orthorhombic tungsten diphosphide (100) surface, 6.3 Å film; GAM (remark: doubtful: it includes the strain energy of another functional's geometry); surface energy 2.25 J/m²
Ti2Pt2AlSb [I-42d]; revTPSS (remark: doubtful); electron effective mass 0.60 electron masses